We ran r²SCAN+rVV10 on a (11-20)-oriented surface of MgCdTe2 (magnesium cadmium telluride) [R3m, No. 160] (7.0 Å film) (remark: doubtful: it includes the strain energy of another functional's geometry) and found that its surface formation energy is 0.43 J/m^2.